Within HSE06 on r2SCAN geometries, a Ga atom (bonded to 4 O at 1.80 to 1.90 Å) in amorphous In-Ga-O with In:Ga = 1:5 (defect-free quenched configuration #7) (remark: such values missed their lab check; a learned potential made the glass) is found to have a gallium-71 quadrupolar coupling C_Q of -19.7 MHz.
Within HSE06 on r2SCAN geometries, a Ga atom (with a share of the trapped electrons; neighbours O at 1.83, 1.92 and 1.98 Å; nearest metal Ga at 2.47 Å; 1.69 Å from the defect) at an O vacancy (charge 0; the missing O was bonded to 2 Ga; nearest metals Ga at 1.6 Å, Ga at 1.7 Å, Ga at 2.6 Å, In at 3.3 Å and In at 3.5 Å) in amorphous In-Ga-O with In:Ga = 1:2 (remark: such values missed their lab check; a learned potential made the glass; the sign means little, as η is near 1) is found to have a gallium-71 quadrupolar coupling C_Q of 26.7 MHz and a η (EFG) of 0.90.
Within LAK on r2SCAN geometries, a Ga atom (bonded to 5 O; 3.70 Å from the defect) at interstitial H (charge +1; as a hydroxyl; nearest metals Zn at 2.3 Å, Zn at 2.4 Å, Zn at 2.4 Å, Zn at 2.6 Å and Ga at 3.6 Å) in amorphous Ga-Zn-O with Ga:Zn = 1:1 (remark: such values missed their lab check; a learned potential made the glass) is found to have a gallium-71 quadrupolar coupling C_Q of 12.4 MHz.
A Ga atom (with a share of the trapped electrons; neighbours O at 1.91, 2.09, 2.18 and 2.27 Å; nearest metal Zn at 2.58 Å; 1.52 Å from the defect) at an O vacancy with one H 2.4 Å away (charge -1; as H on metal; the missing O was bonded to 2 Ga and 1 Zn; the metals nearest to the vacant site are Ga at 1.5 Å, Zn at 1.7 Å, Ga at 2.1 Å, Ga at 2.6 Å and Ga at 2.9 Å) in amorphous Ga-Zn-O with Ga:Zn = 5:1 was studied in HSE06 on r2SCAN geometries (remark: such values missed their lab check; a learned potential made the glass; metals trap two of the electrons), where its gallium-71 quadrupolar coupling C_Q equals -24.0 MHz and its η (EFG) equals 0.67.
A Ga atom (bonded to 4 O; 3.10 Å from the defect) at an O vacancy holding two H (charge +2; as one H on metal and a hydroxyl; the missing O was bonded to 2 Ga and 1 Zn; nearest metals Ga at 1.7 Å, Zn at 2.0 Å, Ga at 2.5 Å, Zn at 2.9 Å and Ga at 3.1 Å) in amorphous Ga-Zn oxide (Ga:Zn = 2:1) was studied in r2SCAN (remark: such values missed their lab check; a learned potential made the glass; includes a lasting rearrangement of the glass), where its gallium-71 quadrupolar coupling C_Q equals 11.1 MHz and its η (EFG) equals 0.80.
Within LAK on r2SCAN geometries, a Ga atom (bonded to 5 O; 3.77 Å from the defect) at an O vacancy holding one H (charge -1; as H on metal; the missing O was bonded to 3 Ga; nearest metals Ga at 1.7 Å, Ga at 1.9 Å, Ga at 2.1 Å, Ga at 3.1 Å and Ga at 3.3 Å) in Ga2O3 (amorphous) (remark: such values missed their lab check; a learned potential made the glass; metals trap two of the electrons; includes a lasting rearrangement of the glass; the sign means little, as η is near 1) is found to have a gallium-71 quadrupolar coupling C_Q of 31.2 MHz.